Calculated properties

* K<sub>2</sub>TeOF<sub>4</sub> (Cmcm, orthorhombic), (021) face, top layer K, then KOF<sub>2</sub>, from the bulk band edges: r²SCAN VBM depth below vacuum 6.3 eV
* GaS2 (P-1), (11-1) surface, ending in S over Ga, from the bulk band edges: HSE VBM depth below vacuum 6.8 eV
* MnAlF<sub>5</sub> (Cmcm, orthorhombic), (001) face, top layer a half layer of AlF, then 2 F, from the bulk band edges: HSE VBM depth below vacuum 9.8 eV
* Ba<sub>4</sub>In<sub>2</sub>Te<sub>2</sub>S<sub>5</sub> (P4/mbm, tetragonal), (101) face, top layer Ba, then Te, from the bulk band edges: HSE VBM depth below vacuum 4.5 eV